First-principles data

amorphous In-Ga-Zn-O (In:Ga:Zn = 1:3:2), 18 non-hydroxyl O atoms (those within 4 Å of the defect) at an O vacancy holding two H (charge +2; as one H on metal and a hydroxyl; the missing O was bonded to 2 Ga and 1 Zn; nearest metals Ga at 1.7 Å, Zn at 1.9 Å, Ga at 2.5 Å, Ga at 3.1 Å and In at 3.5 Å) | DFT-r2SCAN (remark: not checked against measurements; a learned potential made the glass; without the cell's charged background, about 0.2 eV higher per unit of positive charge) | average O 1s XPS binding-energy shift (initial-state approximation, referenced to the same atoms without the defect) 0.11 eV
tetragonal P42/nmc phase of ZrO₂ with Y (6.25% of cation sites) and Sc (6.25% of cation sites), charge-balanced by vacancies on 3.12% of the O sublattice, stress-free, Zr₂₈Y₂Sc₂O₆₂ SQS supercell, one configuration | r²SCAN+rVV10 | average effective coordination number of Y 7.9 | d_mean(Y), bond length 2.320 angstrom | average effective coordination number of Zr 6.9 | d_mean(Zr), bond length 2.158 angstrom | average effective coordination number of Sc 6.3 | d_mean(Sc), bond length 2.161 angstrom
amorphous InGaZnO₄ with 6.9 OH/nm², reaction Ru(EtCp)2 → Ru(EtCp)* + EtCp* (Ru(EtCp)2 = bis(ethylcyclopentadienyl)ruthenium), cell footprint 1.16 nm² | r²SCAN+rVV10 (remark: one patch of a glass that a learned potential made; the slab has a lower form) | length of the new Ru-O bond in the product 2.17 angstrom | length of the new C-Zn bond in the product 2.15 angstrom
Cu(111) with an adatom, reaction Cu(tfac)* + Htfac(g) → Cu(tfac)2* + 0.5 H2(g) (tfac = trifluoroacetylacetonate) at the added Cu atom (originally bonded to 3 Cu), simulation cell with a 1.37 nm² cross-section parallel to the surface | r²SCAN+rVV10 (remark: not checked against measurements; a state may be metastable; crowded by its periodic images) | reaction energy of the ligand's uptake -0.65 eV
Ta (single atom) / free-standing pristine hexagonal SiO₂ bilayer | RPBE on r²SCAN+rVV10 geometries (remark: the same calculation in r2SCAN+rVV10 missed its lab check; a lower path may be missing) | saddle-point energy for passing through, measured from the free-atom limit 1.51 eV
a free-standing (110) film of 2 cation layers cut from tetragonal (P42/nmc) Hf0.5Zr0.5O2, indexed on a 3.6 × 3.6 × 5.2 Å cell, Hf and Zr in alternate planes, bare, held to its symmetry | HSE06 on r²SCAN+rVV10 geometries (remark: not checked against measurements; keeps its phase only while its symmetry is held; the k-mesh can miss a band edge) | electron affinity (EA) based on the bulk conduction band edge, averaged over the top and bottom surfaces 3.57 eV
one Li atom on free-standing monolayer h-BN with a single B vacancy, at 2% biaxial tension | RPBE on r²SCAN+rVV10 geometries (remark: the same calculation in r2SCAN+rVV10 missed its lab check) | E_b at the lowest-energy site, relative to the free atom (positive = bound) 4.87 eV | saddle-point energy for passing through, measured from the free-atom limit -3.50 eV | most favourable site energy, adatom on the perfect sheet taken as zero -4.93 eV | energy at the through-sheet saddle point with respect to an adatom on the defect-free sheet -3.56 eV
(100) HfF₄ with one additional HfF₄ unit, ligand transfer F* + Hhfac → hfac* + HF, which hands hfac to the added Hf atom (originally bonded to 6 F), simulation cell with a 1.52 nm² cross-section parallel to the surface | r²SCAN+rVV10 (remark: not checked against measurements; the product has a lower form) | energy of the separated products relative to the separated reactants -0.27 eV | energy to desorb the gaseous product 0.58 eV
the gas-phase reaction As(OSiMe3)3 → As(OSiMe3)2 + OSiMe3 | a collision-limit estimate on ωB97M(2)//PBE0-D3(BJ) (remark: not checked against measurements) | log10 of the upper limit to the high-pressure-limit rate constant (s⁻¹) at 200 °C -23.9 | log10 of the upper limit to the high-pressure-limit rate constant (s⁻¹) at 300 °C -16.1 | log10 of the upper limit to the high-pressure-limit rate constant (s⁻¹) at 400 °C -10.6
an isolated pair of neutral He and Ni atoms, lowest electronic state found, classical scattering by the repulsive part of the potential, by centre-of-mass energy | scalar-relativistic ωB97M-V (remark: not checked against measurements) | momentum-transfer cross section at 100 eV 1.11 Å² | momentum-transfer cross section at 300 eV 0.546 Å² | momentum-transfer cross section at 1000 eV 0.222 Å² | momentum-transfer cross section at 3000 eV 0.0792 Å²
gas-phase dissociative ionization e⁻ + HfCl2(OiPr) → HfCl2⁺ + OiPr + 2 e⁻ | r²SCAN-D4//ωB97X-D3(BJ) (remark: not checked against measurements) | minimum energy thermochemically required for the reaction at 0 K 12.76 eV
gaseous SiH3(OiPr), name: isopropoxysilane | ωB97M-V without VV10//ωB97X-D3(BJ) (remark: not checked against measurements) | mean static electronic polarizability volume α′ 10.4 Å³
amorphous Al₂O₃ with 7.2 OH/nm², reaction [C2H5O]* + Mo(NtBu)2(NMe2)2 → NMe2* + [C2H5O]Mo(NtBu)2(NMe2) (Mo(NtBu)2(NMe2)2 = bis(tert-butylimido)bis(dimethylamido)molybdenum) at a full inhibitor layer of ethanol (bound by EtOH + OH* → C2H5O* + H2O; 5.4 per nm²), cell footprint 1.11 nm² | ωB97M-V//r²SCAN+rVV10 (remark: not checked against measurements; one patch of a glass that a learned potential made; the slab has a lower form) | reaction energy to the fully separated products, referenced to the separated reactants 1.35 eV
gas-phase reaction Mg(NCO)2 → Mg(NCO) + NCO | PBE0-D3(BJ) (remark: not checked against measurements) | reaction enthalpy for bond cleavage at 298 K 444.6 kJ mol⁻¹ | entropy of reaction at 298 K and 1 bar 164 J/(mol K)
amorphous SiO₂ with 4.1 OH/nm², pentakis(dimethylamido)tantalum adsorbed on a full inhibitor layer of acetic acid (bound by AcOH + OH* → C2H3O2* + H2O; 3.4 per nm²), cell footprint 1.45 nm² | HSE06-D3(BJ)//r²SCAN+rVV10 (remark: not checked against measurements; one patch of a glass that a learned potential made; the slab has a lower form) | molecular ΔE_ads (negative for binding) -0.70 eV
zinc oxide ZnO, As_O, charge -1, atom: Zn with 3 O at 1.99 Å and 1 As at 2.28 Å, 2.3 Å from the defect | DFT-r2SCAN | ground-state q_Bader(Zn) 1.03 e | defect-induced change in the Bader charge on zinc -0.24 e
monolayer SnTe in the SnS structure, at +4% strain along the zigzag axis with the other axis held, uniform polarization reversal at fixed lattice, s is the path length over all atoms | r²SCAN+rVV10 (remark: not checked against measurements) | polar shift of the metal sublattice along the armchair (AC) direction at s = 0.07 Å 0.26 angstrom | polar shift of the metal sublattice along the armchair (AC) direction at s = 0.13 Å 0.23 angstrom | polar shift of the metal sublattice along the armchair (AC) direction at s = 0.23 Å 0.16 angstrom | polar shift of the metal sublattice along the armchair (AC) direction at s = 0.33 Å 0.09 angstrom | polar shift of the metal sublattice along the armchair (AC) direction at s = 0.43 Å 0.00 angstrom
gas-phase dissociative ionization e⁻ + SeH(NMe2) → Se(NMe2)⁺ + H + 2 e⁻ | r²SCAN-D4//ωB97X-D3(BJ) (remark: not checked against measurements) | minimum energy thermochemically required for the reaction at 0 K 10.39 eV
orthorhombic titanium silicide TiSi (Pnma, orthorhombic), Cᵢ migration, at the top of the highest barrier on the 3D diffusion pathway, 2 Ti and 3 Si neighboring C | DFT-r2SCAN | lower vibrational energy ħω of C perpendicular to the migration path (host atoms fixed) 62 meV | ħω of C (stiffer of two modes perpendicular to the path, fixed host) 110 meV
W impurity in a Σ7 [1̄11](321) symmetric tilt boundary of BCC Mo, substitutional at Mo site, 5.38 solute atoms/nm² | PBEsol + Landauer transport (remark: the same calculation in r2SCAN missed its lab check on pure metals' clean boundaries; the solute hardly binds there; the solute's site lies off the boundary plane; may not be converged) | added area-specific resistance vs. the undoped boundary 0.033 fΩ m² | Sharvin-corrected specific resistance 0.771 fΩ m² | 1 − T̄ (T̄ = mean electron transmission probability) 48.7 % | Landauer conductance per unit area 0.6318 ×10¹⁵ S/m²
amorphous Ga-Zn mixed oxide with a molar Ga-to-Zn ratio of 1:5, O atom (bonded to 1 Ga and 3 Zn at 1.88 to 2.04 Å), non-defective cell, melt-quench realization 1 | r²SCAN with semicore states (remark: such values missed their lab check; a learned potential made the glass) | ¹⁷O C_Q 3.01 MHz
beryllium–copper neutral-atom pair in isolation, lowest-energy electronic solution found, vs. two non-interacting atoms | scalar-relativistic LDA (remark: not checked against measurements) | pair potential V(r) at r = 1.4 Å 1.082 eV | pair potential V(r) at r = 1.5 Å -0.243 eV | pair potential V(r) at r = 1.6 Å -1.112 eV | pair potential V(r) at r = 1.8 Å -1.963 eV
W-doped InGaZnO₄ (R3m, 25% of Zn sites substituted, 3.1×10²¹ cm⁻³), crystalline, Ga and Zn in distinct layers, ordered neutral dopants, lattice constants fixed at pristine r2SCAN values, dopant site symmetry m, SOC neglected | HSE06 on r²SCAN geometries (remark: this method missed its lab check; another form is close in energy, and other methods may prefer it) | optical effective mass of the conduction electrons 0.685 m₀ | bare plasma energy 2.48 eV
As_Rh defect 4.3 Å below the Rh(111) surface | BEEF-vdW on rescaled rev-vdW-DF2 geometries (remark: the same calculation in rev-vdW-DF2 missed its lab check on pure metals) | formation energy of substitutional As at the Rh site relative to AsH₃(g) − 3/2 H₂(g) and Rh(s) -0.76 eV